Simulation summary

triclinic Ca2MoN3 (calcium molybdenum nitride) [P-1, triclinic], C_N (site 2 of 3), 1-in-18 replacement / r²SCAN / a-axis lattice constant: 5.780 Å / cell parameter along the b axis: 5.933 Å / lattice constant c: 6.520 Å / mean distance between the dopant and its 2 nearest neighbours: 2.015 Å / change in average atomic volume: 0.823 %
trigonal Ni2AuSe3 (nickel gold selenide) [P-3m1, trigonal] / r²SCAN / a-axis lattice constant: 7.025 Å / lattice constant c: 5.031 Å